wurtzite aluminium nitride, B-for-Al substitution complexed with a Sc-for-Al substitution (BAl–ScAl), charge +1, spin 1/2, about Cs symmetry, nucleus: N with 1 B at 1.48 Å, 2 Al at 1.93 Å and 1 Sc at 2.12 Å, 3.25 Å from the atom with the most spin by PBEsol on HSE06 geometries -> ¹⁴N isotropic hyperfine coupling constant 1.02 MHz, ¹⁴N dipolar HFCC A_dip (A∥ = A_iso + 2A_dip) 1.56 MHz, ¹⁴N nuclear quadrupole coupling constant 0.92 MHz, site spin magnetisation (Voronoi-cell integration) 0.028 electrons
wurtzite GaN (space group P63mc), Ir on Ga's site, charge +1, spin 1/2, about Cs symmetry, nucleus: N with 3 Ga at 1.94 to 1.99 Å and 1 Ir at 1.99 Å, 1.99 Å from the atom with the most spin, mean of 2 alike by DFT-HSE06 -> ¹⁴N isotropic hyperfine coupling constant 16.5 MHz, ¹⁴N dipolar HFCC A_dip (A∥ = A_iso + 2A_dip) 6.62 MHz, ¹⁴N nuclear quadrupole coupling constant 1.16 MHz, nuclear quadrupole coupling asymmetry η 0.29, site spin magnetisation (Voronoi-cell integration) 0.120 electrons, net s-electron spin within the atom's projector augmented-wave sphere 0.006 electrons